formula	space group	theory	elastic constant (C11) [GPa]	elastic constant (C12) [GPa]	elastic constant (C13) [GPa]	elastic constant (C22) [GPa]	elastic constant (C23) [GPa]	elastic constant (C33) [GPa]
Pd2B	Pnnm	r²SCAN	228	189	143	237	144	263